Computed values

[HSE06] In2AlSb3(100) surface in I-4m2, tetragonal, 9.2 Å thick film: ionization potential = 5.03 eV